| compound | space group | system | method | work function φ [eV] |
|---|---|---|---|---|
| Zr3Au2Zn4(001) surface | C2/m, no. 12 | film 7.0 angstroms in thickness | DFT-r2SCAN | 4.1 |